Simulation summary

HISS+SOC run on Nb2 Ta1 Ti1 (space group F-43m) finished: volume per atom = 17.8 A^3/atom
TM run on 2H-YCuO2, (0001) biaxial strain, ε = -0.5% finished: volume per atom = 15.2 A^3/atom
DFT-HSE06 run on Al1 Y1 Zr1 (space group P4/nmm) finished: volume per atom = 25.0 A^3/atom
SevenNet-0 (machine-learned potential) run on ordered ZnAl1.5In0.5O4 (space group R-3m) finished: volume per atom = 10.6 A^3/atom
PET-MAD-S 1.6 (machine-learned potential) run on ordered Mg0.25Zn0.75S0.25Se0.75 (space group P3m1) finished: volume per atom = 22.8 A^3/atom
mBEEF run on C2 Sb1 Sn1 Zr4 (space group P-6m2) finished: volume per atom = 17.7 A^3/atom
PET-OMAD-S (machine-learned potential) run on I1 Mg2 P1 (space group R3m) finished: volume per atom = 24.0 A^3/atom
DFT-PBEsol run on ordered GaP0.2Sb0.8 (space group Cm) finished: volume per atom = 26.6 A^3/atom